First-principles data

Formula & Case & Theory & Remark & Result \\
\hline
rhenium cluster (n = 5) on a bare TaN(100) substrate in the distorted cubic phase & lowest-energy flat-lying configuration & PBEsol & a soft, vacancy-free slab, unlike the real crystal; the flat form isn't level & shortest Re-Re distance within the cluster 2.42 Å; shortest distance to a surface N atom 1.99 Å; net Bader charge on the cluster -0.47 e; net Hirshfeld spin moment on the cluster 0.0 μB; adhesion energy against the free cluster frozen in this shape (positive if bound) 15.11 eV \\
Re4 cluster on Ir(111) & lowest in energy among the heaped or upright isomers & r²SCAN+rVV10 & - & shortest Re-Re distance within the cluster 2.40 Å; shortest distance to a surface Ir atom 2.50 Å; net Bader charge on the cluster 1.20 e; net Hirshfeld spin moment on the cluster 0.0 μB; adhesion energy against the free cluster frozen in this shape (positive if bound) 13.98 eV \\
Re_5 on monolayer h-BN & lowest-energy flat-lying configuration & r²SCAN+rVV10 & the flat form may be barely stable, or a saddle & shortest Re-Re distance within the cluster 2.35 Å; shortest distance to a surface N atom 2.11 Å; net Bader charge on the cluster 0.69 e; net Hirshfeld spin moment on the cluster 0.9 μB; adhesion energy against the free cluster frozen in this shape (positive if bound) 1.85 eV \\